Simulation summary

| formula | case | theory | remark | log10(θ) at adsorption-desorption equilibrium for the intact molecule, 250 °C, reactions ignored |
|---|---|---|---|---|
| amorphous SiO2 with 4.1 OH/nm² | bis(ethylcyclopentadienyl)ruthenium adsorbed on a full inhibitor layer of butanoic acid (bound by nPrCOOH + OH* → C4H7O2* + H2O; 3.4 per nm²), 1.45 nm² cell, gas at 10 Pa | transition-state theory on HSE06-D3(BJ)//r2SCAN+rVV10 | not checked against measurements; one patch of a glass that a learned potential made; the slab has a lower form; with estimated vibrations | -6.5 |